Computed values

Zr2CuSi (P21/m, no. 11)
functional: r²SCAN
density: 6.36 g/cm3
energy relative to the most stable decomposition products: 48 meV per atom
cohesive energy: 5.59 eV per atom
Fermi-level density of states: 0.71 per eV per atom

Au3SeF (Pmma)
functional: r²SCAN+rVV10
density: 9.21 g/cm3
energy relative to the most stable decomposition products: 331 meV per atom
cohesive energy: 3.16 eV per atom

MgAl2O4 (Cmmm, no. 65)
functional: r²SCAN
bulk modulus B: 154 GPa
measured: MgAl2O4 (spinel, Fd-3m): bulk modulus 197 GPa

SrTiIrO6 (P312, no. 149)
functional: r²SCAN
remark: the magnetic order is undecided
total magnetic moment per atom: 0.00 μB per atom